zinc oxide in R3m, No. 160 was studied in PBEsol, where its E_form equals -1.5 eV atom⁻¹. As measured, ZnO (P63mc) has a formation enthalpy of -348.28 kJ/mol (298.15 K). Within HSE06, InB3P2As2 in P3m1, No. 156 is found to have an E_form of -0.1 eV atom⁻¹. Within r2SCAN, VTiZr2N4 in P3m1, No. 156 is found to have an E_form of -1.6 eV atom⁻¹. Zn2AgCuTi8 in I4/mmm, No. 139 was studied in r2SCAN+D3(BJ), where its E_form equals -0.1 eV atom⁻¹. Ir2VW in P4/mmm, No. 123 was studied in SCAN, where its E_form equals -0.5 eV atom⁻¹. Within r2SCAN, Mg6HgSe3Te4 in R3m is found to have an E_form of -1.1 eV atom⁻¹. Within r2SCAN+SOC, Cu2ZrTi in P4mm, No. 99 is found to have an E_form of -0.1 eV atom⁻¹. Within MS1, ScCdSe2 in P4/mmm, No. 123 is found to have an E_form of -1.0 eV atom⁻¹. RuMoTaTi in P4mm, No. 99 was studied in r2SCAN, where its E_form equals -0.4 eV atom⁻¹. Within MS0, InAl2Y6Mg3 in Immm, No. 71 is found to have an E_form of -0.4 eV atom⁻¹. B2 AuMg in Pm-3m was studied in BEEF-vdW, where its E_form equals -0.6 eV atom⁻¹. Within AM05, K3NbSeTe3 in R3m is found to have an E_form of -0.9 eV atom⁻¹.